Computed values

Formula; Space group; System; Functional; Remark; Result
Ge2 Se10 Sn3; P-1; neutral Se vacancy (site 4 of 5), supercell size: 30 atoms, reference: pure elements; HSE06+D3(BJ); doubtful: it includes the strain energy of another functional's geometry; formation energy E_f 1.79 eV
Al1 Ir1 Mg1 Zr1; F-43m; -; PET-MAD-S 1.6 (machine-learned potential); -; lowest Γ-point phonon frequency excluding acoustic modes (imaginary reported as negative) 128.4 cm-1
Au1 La1 S2; C2/m; -; PBE0; -; "calculated maximum bandgap in the neighbourhood of the Fermi energy 3.223 eV; calculated ε(lowest unoccupied) − ε(highest occupied) 3.223 eV"
La1 P1 Se1; Pnma; -; PET-OMAD-S (machine-learned potential); without LO-TO splitting; highest phonon wavenumber at q = 0 (without LO–TO splitting) 327 cm-1